{"formula": "gaseous Hf(OSiH3)(MeCp)2(CH3)", "xc": "ωB97X-D3(BJ)", "dipole moment μ [D]": 2.35}
{"formula": "gaseous BCl(CH3)2", "xc": "ωB97X-D3(BJ)", "dipole moment μ [D]": 1.70}
{"formula": "pair of neutral K and Ti atoms in vacuum", "case": "lowest electronic state found, positive when Ti carries the partial positive charge", "xc": "scalar-relativistic r²SCAN", "electric dipole moment at an internuclear distance of 1.8 Å [D]": -2.93, "electric dipole moment at an internuclear distance of 2 Å [D]": -3.93, "electric dipole moment at an internuclear distance of 2.2 Å [D]": -4.51, "electric dipole moment at an internuclear distance of 2.4 Å [D]": -4.87, "electric dipole moment at an internuclear distance of 2.6 Å [D]": -5.12, "electric dipole moment at an internuclear distance of 2.8 Å [D]": -5.25}
{"formula": "gaseous FeCpH", "case": "name: (cyclopentadienyl)hydridoiron", "xc": "ωB97M-V without VV10//ωB97X-D3(BJ)", "μ [D]": 1.65}
{"formula": "gaseous W(NH2NH)(OH)F4", "xc": "ωB97X-D3(BJ)", "dipole moment μ [D]": 6.74}
{"formula": "an isolated pair of neutral F and Ru atoms", "case": "lowest electronic state found, positive if the Ru end is positive", "xc": "scalar-relativistic r²SCAN", "electric dipole moment at an internuclear distance of 0.2 Å [D]": 0.86, "electric dipole moment at an internuclear distance of 0.25 Å [D]": 1.36, "electric dipole moment at an internuclear distance of 0.3 Å [D]": 0.97, "electric dipole moment at an internuclear distance of 0.35 Å [D]": 0.82, "electric dipole moment at an internuclear distance of 0.4 Å [D]": 0.59, "electric dipole moment at an internuclear distance of 0.45 Å [D]": -0.10}
{"formula": "gaseous NiH(EtCp)", "xc": "ωB97X-D3(BJ)", "dipole moment μ [D]": 1.80}
{"formula": "gaseous BMe(NH2)", "case": "name: amido(methyl)boron", "xc": "ωB97M-V without VV10//ωB97X-D3(BJ)", "μ [D]": 1.80}
{"formula": "gaseous Mg(NEtMe)2", "xc": "PBE0-D3(BJ)", "electric dipole moment [D]": 0.04, "energy of the highest occupied molecular orbital [eV]": -5.18, "calculated ε_LUMO − ε_HOMO [eV]": 4.69, "zero point energy [kJ/mol]": 571.7, "standard absolute molar entropy, 298 K [J/(mol K)]": 471, "strongest IR band position (harmonic) [1/cm]": 2931}
{"formula": "gaseous ScCp2(OSiMe3)", "xc": "PBE0-D3(BJ)", "electric dipole moment [D]": 1.05, "energy of the highest occupied molecular orbital [eV]": -6.25, "calculated ε_LUMO − ε_HOMO [eV]": 4.86, "zero point energy [kJ/mol]": 744.0, "standard absolute molar entropy, 298 K [J/(mol K)]": 594, "strongest IR band position (harmonic) [1/cm]": 1005}
{"formula": "gaseous GaCpMe", "case": "name: (cyclopentadienyl)(methyl)gallium", "xc": "ωB97M-V without VV10//ωB97X-D3(BJ)", "μ [D]": 0.85}
{"formula": "gaseous Y(OiPr)3", "xc": "PBE0-D3(BJ)", "electric dipole moment [D]": 0.16, "energy of the highest occupied molecular orbital [eV]": -7.10, "calculated ε_LUMO − ε_HOMO [eV]": 5.73, "zero point energy [kJ/mol]": 766.5, "standard absolute molar entropy, 298 K [J/(mol K)]": 629, "strongest IR band position (harmonic) [1/cm]": 1205}
{"formula": "pair of neutral Cs and Tl atoms in vacuum", "case": "lowest electronic state found, positive when Tl carries the partial positive charge", "xc": "scalar-relativistic r²SCAN", "electric dipole moment at an internuclear distance of 2.6 Å [D]": -7.50, "electric dipole moment at an internuclear distance of 2.8 Å [D]": -7.98, "electric dipole moment at an internuclear distance of 3 Å [D]": -8.56}
{"formula": "gaseous BO", "case": "name: boron monoxide", "xc": "ωB97M-V without VV10//ωB97X-D3(BJ)", "μ [D]": 2.46}
{"formula": "an isolated pair of neutral Se and Ta atoms", "case": "lowest electronic state found, positive if the Ta end is positive", "xc": "scalar-relativistic r²SCAN", "electric dipole moment at an internuclear distance of 0.8 Å [D]": -1.15, "electric dipole moment at an internuclear distance of 0.9 Å [D]": -0.91, "electric dipole moment at an internuclear distance of 1 Å [D]": -0.66, "electric dipole moment at an internuclear distance of 1.1 Å [D]": -1.51, "electric dipole moment at an internuclear distance of 1.2 Å [D]": -1.97, "electric dipole moment at an internuclear distance of 1.3 Å [D]": -1.33}
{"formula": "gaseous AlCl(NMe3)", "case": "name: chloro(trimethylamine)aluminium", "xc": "ωB97M-V without VV10//ωB97X-D3(BJ)", "μ [D]": 5.39}
{"formula": "an isolated pair of neutral Sr and Pd atoms", "case": "lowest electronic state found, positive if the Pd end is positive", "xc": "scalar-relativistic r²SCAN", "electric dipole moment at an internuclear distance of 2.2 Å [D]": -4.44}
{"formula": "gaseous Al(C8H19N2)Cl2 (C8H19N2 has SMILES CN(C)CC[N-]C(C)(C)C)", "case": "from the crystal with space group P21, 2 formula units per primitive cell", "xc": "rev-vdW-DF2", "dipole moment μ [D]": 5.81, "mean Al–Cl bond distance [Å]": 2.144, "mean Al–N bond distance [Å]": 1.917}
{"formula": "gaseous Ir(CO)(PH3)", "case": "name: carbonyl(phosphine)iridium", "xc": "ωB97M-V without VV10//ωB97X-D3(BJ)", "μ [D]": 4.00}
{"formula": "gaseous SiH3OC(CF3)(CHC(CF3)(O))", "xc": "ωB97X-D3(BJ)", "dipole moment μ [D]": 0.90}
{"formula": "gaseous W(CO)5", "case": "name: pentacarbonyltungsten", "xc": "ωB97M-V without VV10//ωB97X-D3(BJ)", "μ [D]": 2.95}
{"formula": "an isolated pair of neutral Mg and Si atoms", "case": "lowest electronic state found, positive if the Si end is positive", "xc": "scalar-relativistic r²SCAN", "electric dipole moment at an internuclear distance of 0.8 Å [D]": -1.22, "electric dipole moment at an internuclear distance of 0.9 Å [D]": -1.33, "electric dipole moment at an internuclear distance of 1 Å [D]": -1.42, "electric dipole moment at an internuclear distance of 1.1 Å [D]": -1.51, "electric dipole moment at an internuclear distance of 1.2 Å [D]": -1.66, "electric dipole moment at an internuclear distance of 1.3 Å [D]": -1.88}
{"formula": "gaseous CF3CF=CH2", "case": "name: 2,3,3,3-tetrafluoropropene", "xc": "ωB97M-V without VV10//ωB97X-D3(BJ)", "μ [D]": 2.21, "rotationally averaged electronic polarisability in the static limit [Å3]": 6.22}
{"formula": "gaseous SiCl3(OSiH3)", "case": "name: trichloro(siloxy)silane", "xc": "ωB97M-V without VV10//ωB97X-D3(BJ)", "μ [D]": 1.38}